Calculated properties

DB_As (back bonds to two Ga and one In) near the interface of Al2O3 with (110)-oriented In0.5Ga0.5As, 1.0 Å into the In0.5Ga0.5As from interface 1, the upper (110) face of In0.5Ga0.5As against Al2O3, total charge 0, reaction: among the atoms of As• + HCl, a step that breaks As-Ga, Al-O, Al-O, Al-O, Al-Cl and O-H and forms As-Cl, Ga-O, Al-O, Al-H, O-Al, Al-O and Al-H | r2SCAN + harmonic transition-state theory (remark: one path at one site in one model; a more direct path may be much lower; may include a change elsewhere in the stack; the reactants have a lower arrangement; only H's modes are counted, with one too many at the saddle; no tunnelling; not checked against measurements) | kinetic isotope effect on the forward rate, hydrogen over deuterium (at 125 °C) 4.0 | kinetic isotope effect on the forward rate, hydrogen over deuterium (at 400 °C) 2.1
a regular Al-O bond near the interface of SiO2 on the polar faces of Al0.25Ga0.75N, 0.1 Å into the amorphous SiO2 from interface 1, the metal face, (0001), of Al0.25Ga0.75N against SiO2, total charge 0, reaction: Al-O + H2O → Al-OH + H-O | r2SCAN + harmonic transition-state theory (remark: one path at one site in one model; may include a change elsewhere in the stack; only H's modes are counted, with one too many at the saddle; no tunnelling; not checked against measurements) | kinetic isotope effect on the forward rate, hydrogen over deuterium (at 125 °C) 1.3 | kinetic isotope effect on the forward rate, hydrogen over deuterium (at 400 °C) 1.2 | kinetic isotope effect on the reverse rate, hydrogen over deuterium (at 125 °C) 1.2 | kinetic isotope effect on the reverse rate, hydrogen over deuterium (at 400 °C) 1.1
Si•(Si₂Ge) dangling bond near the HfO2/SiO2/Si0.75Ge0.25(001) interface with the Si0.75Ge0.25 held to the Si in-plane lattice, 0.4 Å into the Si0.75Ge0.25 from interface 1, the upper (001) face of Si0.75Ge0.25 against SiO2, total charge 0, reaction: Si• + NH3 → Si-NH2 + H | r2SCAN + harmonic transition-state theory (remark: one path at one site in one model; the bonds that change differ from those named; the released atom ends up bonded, not free; only H's modes are counted; no tunnelling; not checked against measurements) | kinetic isotope effect on the forward rate, hydrogen over deuterium (at 125 °C) 8.3 | kinetic isotope effect on the forward rate, hydrogen over deuterium (at 400 °C) 3.3
V_O near the a-SiO2/1L-MoS2 interface, 2.5 Å into the amorphous SiO2 from interface 1, total charge 0, reaction: Si-Si + NH3 → Si-NH2 + H-Si | r2SCAN+rVV10 + harmonic transition-state theory (remark: one path at one site in one model; only H's modes are counted, with one too many at the saddle; no tunnelling; not checked against measurements) | kinetic isotope effect on the forward rate, hydrogen over deuterium (at 125 °C) 1.0 | kinetic isotope effect on the forward rate, hydrogen over deuterium (at 400 °C) 1.0 | kinetic isotope effect on the reverse rate, hydrogen over deuterium (at 125 °C) 0.5 | kinetic isotope effect on the reverse rate, hydrogen over deuterium (at 400 °C) 0.7